Task: estimate the DFT-r2SCAN result for a two-dimensional crystal of CdF2 (ε_xx = +3.2%, other strain components zero, x ∥ shortest lattice vector).
Answer: E_vac − E_VBM 9.03 eV

Measurements on unstrained LaAlO3 (amorphous) find a band gap of 5.6 eV.
Task: estimate the DFT (LDA) result for cubic perovskite LaAlO3 (biaxial ε_∥ = +1.5%, (001) plane).
Answer: theoretical VBM–CBM gap 3.20 eV

Q: What does PET-OMat-S (machine-learned potential) give for TiMoCu4 [F-43m]?
A: The min. optical phonon freq. at Γ (imag. as negative) is 99.96 1/cm.

Measurements on unstrained AlN (P63mc) find an electronic permittivity of 4.6.
Q: What does DFT-PBE give for wurtzite AlN [P6_3mc] (+1% [1-100] uniaxial strain)?
A: The direction-averaged optical dielectric constant is 4.484.

Task: estimate the DFT-PBEsol result for ZrNbO4 [R-3m] (uniaxial ε_[11-20] = -2.25%, ε_⊥ = 0).
Answer: electronic DOS in a window of about ±0.2 eV centered on the Fermi energy 0.888 states/eV per atom, strain energy per atom 6.583 meV atom⁻¹ and uniaxial stress (tension positive) -8.474 GPa

Q: What does DFT (LDA) give for Ta2VN3 [R32] (remark: without LO-TO splitting)?
A: The highest-frequency Γ mode without LO–TO splitting is 655 1/cm.

Task: estimate the DFT-PBE result for WMoN2 [Pmm2] (-1% biaxial strain in the (100) plane).
Answer: electronic DOS in a window of about ±0.2 eV centered on the Fermi energy 0.529 states/eV per atom, strain energy per atom 4.781 meV atom⁻¹ and average in-plane stress (tensile positive) -7.558 GPa

Q: What does DFT-PBE give for a two-dimensional crystal of ordered NiSe0.5Te0.5 (ε_xx = +2.4%, other strain components zero, x ∥ shortest lattice vector)?
A: The electronic DOS in a window of about ±0.2 eV centered on the Fermi energy is 0.979 states/eV per atom, the strain energy per atom is 2.628 meV atom⁻¹ and the 2D uniaxial stress σ (positive in tension) is 1.091 N/m.

Q: What does DFT-PBE give for RbGaTe2 [P6_3/mmc] (remark: doubtful: it includes the strain energy of another functional's geometry)?
A: The E_form is -0.46 eV per atom.

Task: estimate the PBE+D3(BJ) result for GaBNAs [P-6m2] (using the AlBNAs cell parameters) (remark: doubtful).
Answer: min. optical phonon freq. at Γ (imag. as negative) 16.71 1/cm

Task: estimate the rev-vdW-DF2 result for Ge2Si3C3Sn2 [R3m].
Answer: average volume per atom 16.7 Å^3/atom

Task: estimate the PW91 result for CoCuIn2 [P-6m2] (at 3 gigapascals).
Answer: electronic DOS in a window of about ±0.2 eV centered on the Fermi energy 0.691 states/eV per atom

Task: estimate the PET-OMat-S (machine-learned potential) result for PbSiGe2 [P-4m2].
Answer: min. optical phonon freq. at Γ (imag. as negative) 50.73 1/cm

Task: estimate the GFN1-xTB (tight binding) result for ordered MoS0.25Se1.75 [Pm] (+1% [100] uniaxial strain) (remark: doubtful: it relaxed to a cell whose proportions differ from the given one's by over 8%).
Answer: hole effective mass (harmonic mean over directions) 1.237 m_e, strain energy per atom 0.735 meV atom⁻¹ and uniaxial stress (tension positive) 1.159 GPa

Task: estimate the DFT (LDA) result for SbCrO3 [P4mm] (remark: doubtful: it includes the strain energy of another functional's geometry).
Answer: E_form -1.62 eV per atom

Q: What does PET-OMAD-S (machine-learned potential) give for Pt10Tl2AsP [Pmmm] (-0.8% [100] uniaxial strain)?
A: The average volume per atom is 16.1 Å^3/atom.

Task: estimate the DFT (LDA) result for In5SbSe2Te7 [P3m1] (remark: doubtful: it includes the strain energy of another functional's geometry).
Answer: E_form -0.24 eV per atom

Task: estimate the DFT-PBE result for K2TaBiO6 [P4/mmm].
Answer: E_form -1.85 eV per atom

Q: What does DFT-PBE give for RuNi3Ge3Si [Pm]?
A: The average volume per atom is 13.7 Å^3/atom.

Q: What does DFT-PBEsol give for ordered Sn0.5Ge0.5Pb2 [P3m1]?
A: The E_form is 0.28 eV per atom.

Q: What does DFT-PBE give for SrSn3 [Pm-3m] (using the SrPb3 cell parameters) (remark: doubtful)?
A: The electronic DOS in a window of about ±0.2 eV centered on the Fermi energy is 0.450 states/eV per atom and the average electron speed at the Fermi level is 4.400 10⁵ m/s.

Task: estimate the DFT-PBEsol result for AgCuCl2 [P3m1] (on the lattice of AgCuBr2) (remark: without LO-TO splitting).
Answer: highest-frequency Γ mode without LO–TO splitting 203 1/cm

Q: What does PET-OMat-S (machine-learned potential) give for Ge3S2Se [I4/mmm]?
A: The E_form is -0.19 eV per atom.

Task: estimate the PET-OMat-S (machine-learned potential) result for InAl2BAs4 [P3m1].
Answer: elastic tensor component C44 30.62 GPa, Poisson's ratio from the Hill-averaged bulk and shear moduli 0.286, Vickers hardness H_V from an empirical formula 5.055 GPa, longitudinal acoustic velocity (polycrystalline average) 5.035 km s⁻¹, S-wave velocity of the polycrystalline material 2.755 km s⁻¹ and elastic-constant Debye temperature T_D 323.7 K

Q: What does DFT-PBE give for α-Zr [P63/mmc] (+3.38% shear strain between [0001] and [1-100])?
A: The electronic DOS in a window of about ±0.2 eV centered on the Fermi energy is 1.028 states/eV per atom, the average electron speed at the Fermi level is 3.178 10⁵ m/s, the strain energy per atom is 2.120 meV atom⁻¹ and the tangential stress is 0.870 GPa.

Q: What does PET-OMat-S (machine-learned potential) give for YbNiSb [F-43m]?
A: The bulk modulus B_0 is 95 GPa.

Q: What does DFT-r2SCAN give for TiWC [P3m1] (+2% equibiaxial strain in (10-10), other strain components zero)?
A: The theoretical VBM–CBM gap is 0.00 eV.

Task: estimate the DFT-PBEsol result for InSn [P6_3/mmc] (biaxial ε_∥ = -1%, (11-20) plane).
Answer: min. optical phonon freq. at Γ (imag. as negative) 77.33 1/cm

Task: estimate the PET-OMat-S (machine-learned potential) result for a two-dimensional crystal of TaSe2 (biaxial strain ε_∥ = -2%).
Answer: min. optical phonon freq. at Γ (imag. as negative) 138.9 1/cm

Q: What does DFT-PBE give for NiAs-type TiSe [P63/mmc] (remark: without LO-TO splitting)?
A: The highest-frequency Γ mode without LO–TO splitting is 252 1/cm.

Q: What does DFT (LDA) give for GeBi2In2S7 [P-3m1]?
A: The min. optical phonon freq. at Γ (imag. as negative) is -110.1 1/cm.

Task: estimate the DFT-PBEsol result for MgSr2TeO6 [P4/mmm] (33% unlike-species pairs, P4/mmm ordering).
Answer: average volume per atom 12.9 Å^3/atom